Simulation summary

rock salt scandium(III) nitride in Fm3̄m, +4.5% biaxial strain in the (001) plane, other dimensions held / GGA-PBEsol / electronic density of states near the Fermi level (within about 0.2 eV): 0.023 states/eV per atom / strain energy per atom: 63.02 meV/atom / mean in-plane stress σ_∥ (positive = tensile): 17.97 GPa
NbAs (niobium monoarsenide) in P6₃mc / revTPSS (remark: doubtful) / electronic density of states near the Fermi level (within about 0.2 eV): 0.623 states/eV per atom
Mg7Li in P-6m2, -1.5% biaxial strain in the (0001) plane, other dimensions held / vdW-DF-C09 / electronic density of states near the Fermi level (within about 0.2 eV): 0.380 states/eV per atom / strain energy per atom: 2.858 meV/atom / mean in-plane stress σ_∥ (positive = tensile): -1.421 GPa
HfV3C4 in C2/m / GGA-PBE / electronic density of states near the Fermi level (within about 0.2 eV): 0.509 states/eV per atom
PtIrNi₂Si₄ in Pm / r²SCAN / electronic density of states near the Fermi level (within about 0.2 eV): 0.229 states/eV per atom
TiTaSi₂ in Pmm2 / GGA-PBE / electronic density of states near the Fermi level (within about 0.2 eV): 0.547 states/eV per atom / average v_F: 4.984 10⁵ m/s
InSbPAs in Pmm2 / revTPSS / electronic density of states near the Fermi level (within about 0.2 eV): 0.266 states/eV per atom
TaNb₄CN₄ in Amm2, +0.75% shear strain between [010] and [100] / GGA-PBE / electronic density of states near the Fermi level (within about 0.2 eV): 0.334 states/eV per atom / strain energy per atom: 0.360 meV/atom / shearing stress (τ): 1.401 GPa
ordered NiGe₀.₅Si₀.₅ in P2₁, +2% biaxial strain in the (001) plane, other dimensions held / GGA-PBEsol / electronic density of states near the Fermi level (within about 0.2 eV): 0.389 states/eV per atom / strain energy per atom: 10.26 meV/atom / mean in-plane stress σ_∥ (positive = tensile): 6.613 GPa
Co3Cu3Al2 in Fmmm / r²SCAN / electronic density of states near the Fermi level (within about 0.2 eV): 0.490 states/eV per atom / spin polarization near E_F: -35.70 % / maximum atom-resolved spin moment: 1.343 μB
YPd₂Si₂ in I4/mmm / LAK / electronic density of states near the Fermi level (within about 0.2 eV): 0.465 states/eV per atom
Nb₂CN in P3m1, +1.5% biaxial strain in the (0001) plane / GGA-PBE / electronic density of states near the Fermi level (within about 0.2 eV): 0.628 states/eV per atom
Zr₄LiAlC₂ in P6̄m2 / GGA-PBE / electronic density of states near the Fermi level (within about 0.2 eV): 0.618 states/eV per atom
Mn₂RhGa in P4/mmm / GGA-PBEsol / electronic density of states near the Fermi level (within about 0.2 eV): 0.678 states/eV per atom / average v_F: 3.126 10⁵ m/s / spin polarization near E_F: -26.86 % / maximum atom-resolved spin moment: 3.275 μB
Hf₂RuNi in P4/mmm, +2% biaxial strain in the (001) plane / GGA-PBE / electronic density of states near the Fermi level (within about 0.2 eV): 0.722 states/eV per atom / mean in-plane stress σ_∥ (positive = tensile): 4.950 GPa
Pt₂AgIn in P4/mmm / GGA-PBEsol / electronic density of states near the Fermi level (within about 0.2 eV): 0.249 states/eV per atom / average v_F: 5.945 10⁵ m/s / Hill shear modulus: 63.80 GPa / Young's modulus (Voigt–Reuss–Hill average): 171.8 GPa / C11: 245.4 GPa / C12: 146.9 GPa
Hf2TiMoSi4 in Pmmm / GGA-PBEsol / electronic density of states near the Fermi level (within about 0.2 eV): 0.610 states/eV per atom
BiFeSe3 in R3m / GGA-PBEsol / electronic density of states near the Fermi level (within about 0.2 eV): 0.817 states/eV per atom / spin polarization near E_F: -47.98 % / maximum atom-resolved spin moment: 2.392 μB
IrCu in P6̄m2, on the lattice of CoCu / LDA / electronic density of states near the Fermi level (within about 0.2 eV): 0.816 states/eV per atom / average v_F: 4.375 10⁵ m/s
CaNi₅ in P6/mmm / LAK / electronic density of states near the Fermi level (within about 0.2 eV): 0.890 states/eV per atom / spin polarization near E_F: -72.03 % / maximum atom-resolved spin moment: 0.664 μB
TaMoN2 in P-6m2 / GGA-PBE / electronic density of states near the Fermi level (within about 0.2 eV): 0.447 states/eV per atom / average v_F: 4.833 10⁵ m/s
RuCoSi₄ in R3̄m / r2SCAN+rVV10 / electronic density of states near the Fermi level (within about 0.2 eV): 0.312 states/eV per atom
rock salt nickel monoxide, -0.75% biaxial strain in the (001) plane / TPSS (remark: not the ground state) / electronic density of states near the Fermi level (within about 0.2 eV): 0.287 states/eV per atom / average v_F: 2.563 10⁵ m/s / spin polarization near E_F: 18.01 % / maximum atom-resolved spin moment: 1.593 μB [observed: unstrained NiO (rock salt, Fm-3m): ordered moment 1.8 μB (for Ni, approximate)]
ordered CoNiSi₀.₅Ge₀.₅ in P6̄m2 / GGA-PBEsol / electronic density of states near the Fermi level (within about 0.2 eV): 0.685 states/eV per atom / spin polarization near E_F: -12.60 % / maximum atom-resolved spin moment: 0.246 μB